Within DFT (r2SCAN), Rh2Cu3Ni3 in No. 59 (2/2 SL) (remark: doubtful: it includes the strain energy of another functional's geometry) is found to have an enthalpy of formation of 0.05 eV/atom.
Within DFT (PBEsol), BaSr2TeSe2 in No. 9 is found to have an enthalpy of formation of -1.94 eV/atom.
Hf2HgN in No. 194 was studied in OFR2, where its enthalpy of formation equals -1.14 eV/atom.
Within hybrid DFT (HSE06), Ti2Fe2Ir2AlGa in No. 115 (2/2 SL) is found to have an enthalpy of formation of -0.71 eV/atom.